Calculated properties

1. orthorhombic TiNiSi (Pnma), (100) surface, 12.3 Å film: LDA work function Φ 4.90 eV
2. IrCoGeSi (P21), (100) surface, film 9.4 angstroms in thickness: PBE work function Φ 4.60 eV